Computed values

Compound	System	Method	Remark	Segregation energy from a substitutional site in bulk Rh (negative if bound) (most stable site) [eV]
Si located at the Σ5 (001) twist grain boundary of fcc Rh	Γ = 1/0.72 atoms/nm²	RPBE	the same calculation in r2SCAN missed its lab check	-0.54